compound & symmetry & functional & remark & ΔH$_{mix}$ relative to Ca$_2$ZnNAs (P21/m) and Cd$_2$ZnNAs (P21/m) [meV atom⁻¹] \\
\hline
CaCdZnNAs & P2$_1$/m & r²SCAN & doubtful: the cell and its end members may not have kept one structure & -57.45 \\